DFT (LDA) run on tetragonal (P42/nmc) HfO2 with Al on 9.38% of the cation sites and V on 9.38% of the cation sites, stress-free, one quasi-random Hf26Al3V3O64 cell (remark: not checked against measurements; the tetragonal cell is distorted, and is tetragonal only on average) finished: calculated energy band gap (counting any defect levels) = 2.06 eV
HSE06 on r²SCAN+rVV10 geometries run on O-deficient orthorhombic Pca2_1 Hf₀.₅Zr₀.₅O₂ with uncompensated vacancies on 1.56% of the O sites, coherent with the (111) plane of the polar phase at -2% biaxial strain, in its own most stable orientation, one SQS supercell (Hf₁₆Zr₁₆O₆₃) (remark: not checked against measurements) finished: calculated energy band gap (counting any defect levels) = 2.37 eV
HSE06 on r²SCAN+rVV10 geometries run on monoclinic (P21/c) ZrO2 with Ga on 12.5% of the cation sites and compensating vacancies on 3.12% of the O sites, clamped to the polar phase's (111) plane at 0% biaxial strain, in its own lowest orientation, one quasi-random Zr28Ga4O62 cell (remark: not checked against measurements; the monoclinic phase is strongly distorted) finished: calculated energy band gap (counting any defect levels) = 5.27 eV
rev-vdW-DF2 run on AbbA BaaB Ga₂SeTe homobilayer of GaSe-type layers, sequence Se-Ga-Ga-Te / Te-Ga-Ga-Se from the bottom up, stacking notation starts at the bottom, capitals mark anions (remark: not checked against measurements) finished: calculated energy band gap = 0.96 eV
DFT-r2SCAN run on t-phase HfO₂ (P42/nmc) with 12.5% Sc (cation-site basis) and 3.12% compensating O vacancies (O-site basis), coherent with the (001) plane of the polar phase at 0% biaxial strain, in its own most stable orientation, one SQS supercell (Hf₂₈Sc₄O₆₂) (remark: not checked against measurements; the tetragonal cell is distorted, and is tetragonal only on average) finished: calculated energy band gap (counting any defect levels) = 4.75 eV
HSE06 on r²SCAN+rVV10 geometries run on wurtzite AlN with oxygen substituted on 6.25% of anion sites and a compensating cation-vacancy concentration of 2.08% of cation sites, (0001) film at +1% biaxial strain, Al47N45O3 cell, lowest unconstrained path found for polarization reversal in 48 formula units finished: calculated energy band gap (at the transition state) = 4.82 eV
HSE06 on r²SCAN+rVV10 geometries run on ZrO₂ (polar orthorhombic, No. 29) doped with Sc and V on 3.12% and 3.12% of the cation sites respectively, zero stress, single Zr₃₀ScVO₆₄ SQS, lowest-energy unconstrained switching path found, 32 f.u. reversed finished: calculated energy band gap (at the transition state) = 3.67 eV
DD-PBE0 on r²SCAN+rVV10 geometries run on anatase TiO₂ co-doped with 1 In and 1 V on Ti sites per 16 formula units, lowest-energy configuration found, zero stress, space group P1 (remark: not checked against measurements) finished: calculated energy band gap = 3.38 eV
HSE06 on r²SCAN+rVV10 geometries run on Mg and Ge co-doped wurtzite AlN (12.5% and 12.5% of cation sites, respectively), zero stress, single Al₃₆Mg₆Ge₆N₄₈ SQS, lowest-energy unconstrained switching path found, 48 f.u. reversed finished: calculated energy band gap (at the transition state) = 3.67 eV
HSE06 on r²SCAN+rVV10 geometries run on an NbOI2-type monolayer of TaOBrI (Br above, I below), relaxed from a polar start (remark: not checked against measurements; it has no polar well) finished: calculated energy band gap = 1.81 eV
DFT-PBEsol run on Al₀.₇₅Sc₀.₂₅N:Hf with compensating cation vacancies, layered hexagonal with the layers fixed flat, cation-site fractions 6.25% Hf and 2.08% vacant, pinned to the wurtzite polymorph's (0001) surface mesh, biaxial in-plane strain of +1%, cation disorder from a single Al₃₂Sc₁₂Hf₃N₄₈ SQS (remark: the same calculation in HSE06 missed its lab check) finished: calculated energy band gap (counting any defect levels) = 1.55 eV
DFT-r2SCAN run on ZrO₂ (polar orthorhombic, No. 29) doped with Ga and V on 3.12% and 3.12% of the cation sites respectively, zero pressure, one Zr₃₀GaVO₆₄ SQS (remark: not checked against measurements) finished: calculated energy band gap (counting any defect levels) = 2.15 eV
r²SCAN+rVV10 run on B3 (zinc blende) Al₀.₇₅Sc₀.₂₅N with 2.08% of the anion sites substituted by As, zero pressure, one Al₃₆Sc₁₂N₄₇As SQS (remark: the same calculation in HSE06 missed its lab check) finished: calculated energy band gap (counting any defect levels) = 2.57 eV
HSE06 on r²SCAN+rVV10 geometries run on P21/c monoclinic phase of Hf₀.₅Zr₀.₅O₂ with Ti dopants occupying 12.5% of cation sites, coherent with the (111) plane of the polar phase at -2% biaxial strain, in its own most stable orientation, one SQS supercell (Hf₁₄Zr₁₄Ti₄O₆₄) (remark: not checked against measurements; the monoclinic phase is strongly distorted) finished: calculated energy band gap (counting any defect levels) = 4.87 eV
DFT-r2SCAN run on planar-constrained hexagonal h-ZnO with 8.33% of the cations replaced by Cd, pinned to the wurtzite polymorph's (0001) surface mesh, biaxial in-plane strain of +2%, cation disorder from a single Zn₄₄Cd₄O₄₈ SQS (remark: the same calculation in HSE06 missed its lab check) finished: calculated energy band gap (counting any defect levels) = 1.30 eV
DFT-r2SCAN run on vacancy-compensated Y-doped zinc-blende Zn₀.₆₇Mg₀.₃₃O (Y on 12.5% and vacancies on 6.25% of cation sites), zero pressure, one Zn₂₃Mg₁₆Y₆O₄₈ SQS (remark: the same calculation in HSE06 missed its lab check) finished: calculated energy band gap (counting any defect levels) = 2.19 eV
HSE06 on r²SCAN+rVV10 geometries run on antipolar orthorhombic (Pbca) HfO2 with Al on 9.38% of the cation sites and P on 9.38% of the cation sites, stress-free, one quasi-random Hf26Al3P3O64 cell (remark: not checked against measurements) finished: calculated energy band gap (counting any defect levels) = 5.35 eV
HSE06 on r²SCAN+rVV10 geometries run on Ga+La co-substituted rocksalt AlN (cation-site fractions: 12.5% Ga, 12.5% La), zero pressure, one Al₃₆Ga₆La₆N₄₈ SQS (remark: this method missed its lab check) finished: calculated energy band gap (counting any defect levels) = 3.09 eV
r²SCAN+rVV10 run on non-polar orthorhombic (Pbcn) HfO2 with Se on 1.56% of the anion sites, Hf₃₂O₆₃Se supercell, zero stress (remark: not checked against measurements) finished: calculated energy band gap (counting any defect levels) = 4.04 eV
HSE06 on r²SCAN+rVV10 geometries run on ZrO₂ + 6.25 at.% Sr + 12.5 at.% Nb (cation basis), orthorhombic Pbca, antipolar, zero pressure, one Zr₂₆Nb₄Sr₂O₆₄ SQS (remark: not checked against measurements) finished: calculated energy band gap (counting any defect levels) = 4.04 eV
HSE06 on r²SCAN+rVV10 geometries run on ZB Al₀.₇₅Sc₀.₂₅N containing 8.33% zinc and 8.33% zirconium (cation basis), zero pressure, one Al₂₈Sc₁₂Zr₄Zn₄N₄₈ SQS (remark: this method missed its lab check) finished: calculated energy band gap (counting any defect levels) = 3.02 eV
DFT-HSE06 run on polar orthorhombic (Pca21) Hf₀.₂₅Zr₀.₇₅O₂ with La on 6.25% of the cation sites and compensating vacancies on 1.56% of the O sites, zero pressure, one Zr₂₃Hf₇La₂O₆₃ SQS (remark: not checked against measurements) finished: calculated energy band gap (counting any defect levels) = 5.05 eV
DFT-PBEsol run on layered hexagonal (held flat) ZnO with Hf on 4.17% of the cation sites and compensating vacancies on 4.17% of the cation sites, stress-free, one quasi-random Zn44Hf2O48 cell (remark: the same calculation in HSE06 missed its lab check) finished: calculated energy band gap (counting any defect levels) = 0.84 eV
optB86b-vdW run on bilayer of GaSe-type GaInTe2 (Te-Ga-In-Te from the bottom) in AbbA CaaC stacking, stacking notation starts at the bottom, capitals mark anions (remark: not checked against measurements) finished: calculated energy band gap = 0.84 eV